1. isolated copper adatom on the (111) surface of gold subjected to 1.5% tensile biaxial strain: transition-state theory on PBEsol with r²SCAN+rVV10's prefactor (remark: not checked against measurements; the prefactor is assumed, and may be tenfold off) rate constant kex(25 °C) per path for exchange with a surface atom 0.026 s⁻¹, rate constant kex(100 °C) per path for exchange with a surface atom 17 s⁻¹, rate constant kex(250 °C) per path for exchange with a surface atom 28000 s⁻¹, rate constant kex(400 °C) per path for exchange with a surface atom 1.7e+06 s⁻¹
2. gallium(III) nitride, B_N, defect charge -1, spin moment 1 μB, n_def = 1×10²⁰ cm⁻³, scattering by free carriers excluded, direction-averaged: r²SCAN + T-matrix and Boltzmann transport (remark: this method missed its lab check on dopants that give free carriers; the defect's scattering is probably a little low; leaves out scattering by the defect's spin or reorientation; the change in the bonds probably reaches beyond the atoms calculated) 200 K lattice thermal conductivity 135 W/(m K), 400 K lattice thermal conductivity 84.1 W/(m K), 600 K lattice thermal conductivity 63.1 W/(m K)
3. commensurately grown Si0.75Ge0.25 on the (001) surface of silicon, Si atom (bonded to 3 Si at 2.35 to 2.50 Å; 2.0 Å from the defect's centre; 7.6 Å into the Si0.75Ge0.25 from the other interface) at a Si vacancy (charge -1; spin moment 1 μB; 7.6 Å into the Si0.75Ge0.25 from the interface) in a stack: PBEsol ΔSCF on HSE06 geometries (remark: atoms' shifts narrowly missed their lab check; one small model of the interface; the mean of any spin-split line; includes a move of the unpaired electrons, which photoemission may not show; the frozen core made Si's shifts 12% too large in test molecules) Si 2p XPS peak shift towards higher binding energy from the mean peak position inside defect-free Si0.75Ge0.25 -0.31 eV
4. clean Ni(111), ordered monolayer of the alkyne C20H38 (R-C≡CH → RCC* + ½ H2, R = octadecyl), packing density 3.85 molecules/nm², 1 per supercell: optB88-vdW on rev-vdW-DF2 geometries (remark: not checked against measurements) grafting energy per molecule from the vapour onto the ungrafted surface (favourable when negative) -3.81 eV